With HSEsol, we obtain for the (001) facet of tetragonal calcium cobalt fluoride CaCoF4 in I41/a (t_film = 5.5 Å) a calculated band gap of 5.1 eV.
With DFT (PBEsol), we obtain for the (100) facet of η-AuSn4 in Ccce (t_film = 13.1 Å) a calculated band gap of 0.0 eV.
With DFT (r2SCAN), we obtain for Mg2Pd5Ag4Au in Cm a calculated band gap of 0.0 eV.
Calculations on the (001) facet of tetragonal Ti-Mo compound Ti2Mo in I4/mmm (t_film = 14.1 Å) with hybrid DFT (HSE06) yield a calculated band gap of 0.0 eV.
With optB86b-vdW, we obtain for the (110) surface of Ca2MgWN4 in Pmn21 (9.5 Å film) a calculated band gap of 1.8 eV.
Calculations on Ni3AuSn6 in C2/m with WC yield a calculated band gap of 0.0 eV.
With DFT (PBEsol), we obtain for the (110) facet of tetragonal Ti-Pt compound TiPt in P4/mmm (t_film = 17.7 Å) a calculated band gap of 0.0 eV.
With DFT-LDA, we obtain for the (11-20) facet of trigonal Ni-Ag-In-Bi compound Ni2Ag2In5Bi in P3m1 (t_film = 6.8 Å) a calculated band gap of 0.0 eV.
With DFT (PBEsol), we obtain for orthorhombic ordered Cd0.5Zn0.5Te in Pmc21 a calculated band gap of 0.9 eV.
Calculations on tetragonal Hf-Mn-Cu-Ga compound HfMnCu4Ga2 in P4/mmm with DFT (r2SCAN) yield a calculated band gap of 0.0 eV.
With vdW-DF-C09, we obtain for the (001) facet of orthorhombic yttrium hafnium oxide Y2HfO5 in Cmcm (t_film = 16.1 Å) a calculated band gap of 3.4 eV.
Calculations on the (11-20) facet of rhombohedral Y-Ag-In-Ga compound Y4Ag2InGa in R-3m (t_film = 5.1 Å) with DFT (PBEsol) yield a calculated band gap of 0.0 eV.